Computed values

compound; space group; case; functional; remark; result
OH-terminated amorphous SiO₂ (4.1 OH/nm²); -; "reaction O-H* + O-GaMe2* → (O)2GaMe* + CH4 (later ligand exchange; following O-H* + GaMe3 → O-GaMe2* + CH4; the grafted Ga is bonded to one O and one OH of the surface), lateral cell area of 1.45 nm²"; ωB97M-V//r2SCAN+rVV10 with a CCSD(T) cluster correction; "not checked against measurements; one patch of a glass that a learned potential made"; "reaction energy ΔE_r to the isolated products -0.12 eV; ΔE_rxn (adsorbed products, before desorption) -0.24 eV; ΔE_des of the gaseous product 0.13 eV"
amorphous InGaZnO4 (cooled at 3 K/ps); -; "O atom (bonded to 2 In and 1 Ga; 3.09 Å from the defect) at an O vacancy holding one H (charge +1; as H on metal; the missing O was bonded to 3 Ga; nearest metals Ga at 1.6 Å, Ga at 2.1 Å, Ga at 2.7 Å, Ga at 2.8 Å and In at 3.3 Å)"; LAK on r2SCAN geometries; "such values missed their lab check; a learned potential made the glass; includes a lasting rearrangement of the glass"; C_Q(¹⁷O) -5.35 MHz
a-BN (sp²); -; one Kr atom, deepest energy well in a single cell, centered 2.76 Å from the closest atom of the undisturbed matrix, with a closest contact of 3.01 Å between Kr and N; r2SCAN on r2SCAN+rVV10 geometries; "not checked against measurements; the glass is a bond-switching model"; insertion energy (from the gas phase, negative when bound) 0.65 eV
H-terminated Ge(100)-(2×1) (one H per dimer atom); -; etch step (*Ge)2(*GeH)GeH + H2O(g) → (*Ge)2(*GeH)Ge(OH) + H2(g) (H2O replacing H), 1.28 nm² slab model; HSE06-D3(BJ)//r2SCAN+rVV10 with a ωB97M-V cluster correction; r2SCAN+rVV10 missed its lab check on barriers; "intrinsic activation barrier (referenced to the adsorbed reactants) 2.09 eV; TS energy relative to isolated reactants 1.86 eV; reverse activation barrier with respect to the adsorbed final state 1.85 eV; overall E_a (max. rise from any state to a later one, incl. desorption) 2.09 eV"
O-covered Ir(111) (0.25 ML, fcc sites, 2×2); -; "surface O atom (bonded to Ir, and to Ta of the adsorbate; 0.7 Å above the adsorbate-free surface's top heavy atom) beside intact adsorbed TaCl5, coverage 0.98 × 10¹⁴ cm⁻²"; PBEsol ΔSCF on r2SCAN+rVV10 geometries; "its lab check passed, but had no case like this; at best metastable, as a reacted form is lower; a bond of the surface opens"; Fermi-referenced O 1s XPS binding energy calibrated to a single measured peak 530.00 eV
CH₃N(CH₃)CH₂C(CH₃)O on Ni-terminated δ-Ni₂Si(100), axes b < a < c; -; -; detailed balance with unit sticking on optB88-vdW//rev-vdW-DF2; the same calculation in rev-vdW-DF2 missed its lab check on binding energies; "log10 k_des (s⁻¹) at 200 °C -1.1; log10 k_des (s⁻¹) at 300 °C 2.5; log10 k_des (s⁻¹) at 400 °C 5.0"
ZrO2; P42/nmc; interstitial Pd; r2SCAN with HSE06 band edges; a lower state may be missing; "zero-phonon energy for hole capture at a centre of charge +1 2.98 eV; relaxation energy E_rel (hole capture, initial charge +1) 1.19 eV; mean phonon energy of the q → q + 1 hole-capture transition with q = +1 54 meV; lower bound on the Huang–Rhys factor S for hole capture in charge state +1 22.1; crossing-point barrier for nonradiative multiphonon hole capture by the center in charge state +1 0.68 eV; PL FWHM (300 K, hole capture, initial charge +1) 0.67 eV"
gaseous SeO3; -; name: selenium trioxide; ωB97M-V//ωB97X-D3(BJ); -; "VIE 13.02 eV; AEA 3.36 eV"
N adatoms on the Si-terminated (011) surface of IrSi (axes b < a < c); -; lateral cell area: 1.57 nm²; RPBE//rev-vdW-DF2; "not checked against measurements; the surface itself rearranges; at best metastable in rev-vdW-DF2; the thin slab's top layer has slid"; "average formation energy per adsorbate at a coverage of 10.2 nm⁻², relative to gas-phase N₂ 1.08 eV; average formation energy per adsorbate at a coverage of 11.4 nm⁻², relative to gas-phase N₂ 1.11 eV"
a Si dangling bond (backed by two O and one Si) near the interface of SiO2 on Si(110); -; 1.4 Å into the amorphous SiO2 from interface 1, total charge 0, reaction: Si• + NH3 → Si-NH2 + H; HSE06; "one path at one site in one model; the released atom ends up bonded, not free; an end point may not be fully relaxed; not checked against measurements"; initial-state energy relative to the isolated neutral dangling bond and gas-phase NH₃ 0.48 eV
La,Ti-codoped t-ZrO₂ (P42/nmc) with 6.25% La and 3.12% Ti on the cation sublattice and 1.56% of O sites vacant for charge compensation; -; zero stress, one Zr₂₉La₂TiO₆₃ special quasirandom structure (SQS); r2SCAN; "not checked against measurements; the tetragonal cell is distorted, and is tetragonal only on average"; mean optical dielectric constant 5.05
In-Ga-Zn oxide (amorphous, 5:1:6 metal atomic ratio); -; "In atom (with a share of the trapped electrons; neighbours O at 2.20, 2.21, 2.22, 2.30 and 2.45 Å; nearest metal Ga at 2.71 Å; 1.98 Å from the defect) at an O vacancy (charge 0; the missing O was bonded to 1 In, 1 Ga and 2 Zn; nearest metals Ga at 1.5 Å, In at 2.0 Å, Zn at 2.1 Å, Zn at 2.8 Å and Zn at 2.9 Å)"; HSE06 ΔSCF on r2SCAN geometries; "not checked against measurements; a learned potential made the glass"; ΔE_B(In 3d) with respect to the pristine-film In average -0.33 eV
reaction TiBr4* + SiCl3* → TiBr3* + SiBrCl3* on Si-terminated TiSi(210) (axes b < c < a); -; -; optB88-vdW//rev-vdW-DF2; this method puts whole depositions too far uphill; Δ_rE for separately adsorbed species 1.48 eV
vacuum-separated ZrO₂ (1̄11) slab containing 6 cation layers and constructed from the monoclinic structure (space group P21/c); -; bare, doped with 1 La for Zr and 1 interstitial H per 44 Å² cell, dopants in the second cation layer; LDA on r2SCAN+rVV10 geometries; not checked against measurements; "solution energy E_sol referenced to h-La₂O₃, H₂O and m-ZrO₂ 0.359 eV per La; vacuum-level step change ΔΔE_vac (doped minus undoped, dopant side minus opposite side) 0.57 eV"
a-HfO₂ with a surface OH coverage of 6.7 per nm²; -; "reaction O-[C3H9Si]* + HfI4 → O-HfI3* + [C3H9Si]I at a full inhibitor layer of (dimethylamino)trimethylsilane (bound by SiMe3(NMe2) + H* → SiC3H9* + C2H7N; 2.5 per nm²), slab cell with a surface area of 1.19 nm²"; r2SCAN+rVV10; "not checked against measurements; one patch of a glass that a learned potential made"; ΔE, separated reactants → separated products -0.27 eV
the gas-phase dissociative electron attachment e⁻ + BH(NMe2)2 → BH(NMe2) + NMe2⁻; -; -; CCSD(T)//ωB97X-D3(BJ); not checked against measurements; thermodynamic energy threshold E_thr at 0 K 4.30 eV